{"compound": "V5Ge", "space_group": "Cmmm", "system": "(1 0 0) surface plane, slab thickness = 4.1 Å", "method": "SG4", "electron work function [eV]": 4.51}
{"compound": "Nb2Ni3Si", "space_group": "P63/mmc", "system": "(10-10) surface, 4.2 Å film", "method": "DFT (LDA)", "remark": "doubtful: it includes the strain energy of another functional's geometry", "surface energy [J/m²]": 2.77}
{"compound": "Cs2TlTiCl6", "space_group": "R-3", "system": "neutral native thallium interstitial (Tl_{i}), 30-atom host supercell", "method": "DFT (PBEsol)", "net magnetic moment of the simulation cell (spin only) [Bohr magnetons]": 4, "largest on-site spin moment [Bohr magnetons]": 1.130}
{"compound": "YInO3", "space_group": "Pnma", "system": "(001) surface, 10.9 Å film", "method": "r2SCAN+D3(BJ)", "VBM depth below vacuum [eV]": 5.88}